Calculated properties

* inward S diffusion step at the Ti$_5$Si$_3$(0001) surface terminated by Si and Ti, 2.1 S atoms/nm², from its most stable site up to 2.15 Å deep to that 2.15 to 4.3 Å deep: BEEF-vdW on rescaled rev-vdW-DF2 geometries (remark: not checked against measurements) overall activation barrier E$_a$ (not ZPE-corrected) 3.55 eV
* α-cristobalite SiO$_2$(101) at a hydroxyl coverage of 4.9 nm⁻² (one OH per silanol Si), reaction O-Ta(NtBu)(NEtMe)2* + H2O → O-Ta(NtBu)(NEtMe)(OH)* + HNEtMe (co-reactant's ligand exchange; following O-H* + Ta(NtBu)(NEtMe)3 → O-Ta(NtBu)(NEtMe)2* + HNEtMe; the grafted Ta is bonded to one O of the surface), 1.63 nm² cell: RPBE//r²SCAN+rVV10 (remark: r2SCAN+rVV10 missed its lab check on barriers; a higher saddle may lie on the way; a lower path may exist; the path ends above the lowest product, and the step's own rise may be far lower; the reference surface relaxed to a lower form) overall activation energy (maximum energy increase from any state to any later state, including desorption) 0.61 eV
* inward F diffusion at the C54 TiSi$_2$(131) surface with Si/Ti termination, axes a < b < c, the most weakly bound atom of an adsorbed layer of 9.5 F atoms/nm² (7 per cell), with the others left on the surface, from its most stable site on the surface to that up to 2.15 Å deep: r²SCAN+rVV10 on rescaled rev-vdW-DF2 geometries (remark: not checked against measurements; metastable, as a structure with a displaced host atom lies lower; the saddle leads to a state with another adatom moved) overall activation barrier E$_a$ (not ZPE-corrected) 3.39 eV
* GaF3(01-12) at its sixfold site, ligand transfer F* + SiHCl(CH3)2 → Cl* + SiHF(CH3)2, which hands Cl to a top Ga atom (originally bonded to 6 F), 2.01 nm² cell: RPBE//r²SCAN+rVV10 (remark: r2SCAN+rVV10 missed its lab check on barriers; a lower path may exist; a more strongly bound state lies off this path) overall energy barrier, desorption included (largest energy rise from any state to any later state) 0.78 eV
* Cl diffusion toward the bulk at the Ru(0001) surface, 1.7 Cl atoms/nm², from its most stable site on the surface to that 2.15 to 4.3 Å deep: BEEF-vdW on rescaled rev-vdW-DF2 geometries (remark: not checked against measurements; the saddle leads to a state with a displaced host atom) overall activation barrier E$_a$ (not ZPE-corrected) 8.90 eV
* δ-ZnCl2(100), ligand transfer Cl* + Hacac → acac* + HCl, which hands acac to a top Zn atom (originally bonded to 4 Cl), 1.82 nm² cell: r²SCAN+rVV10 (remark: this method missed its lab check on barriers; a lower path may exist; the product has a lower form) overall energy barrier, desorption included (largest energy rise from any state to any later state) 1.57 eV
* outward diffusion of H at the Al-terminated NiAl(100) surface, the most weakly bound atom of an adsorbed layer of 10.6 H atoms/nm² (7 per cell), with the others left on the surface, from its most stable site up to 2.15 Å deep to that on the surface: r²SCAN+rVV10 on rescaled rev-vdW-DF2 geometries (remark: not checked against measurements) overall activation barrier E$_a$ (not ZPE-corrected) 0.11 eV
* amorphous HfF$_4$ model, ligand transfer F* + Ga(CH3)3 → CH3* + GaF(CH3)2, which hands CH3 to a top Hf atom (originally bonded to 6 F), 1.39 nm² cell: HSE06-D3(BJ)//r²SCAN+rVV10 (remark: r2SCAN+rVV10 missed its lab check on barriers; a higher saddle may lie on the way; a more strongly bound state lies off this path; one site of one small amorphous model) overall energy barrier, desorption included (largest energy rise from any state to any later state) 1.81 eV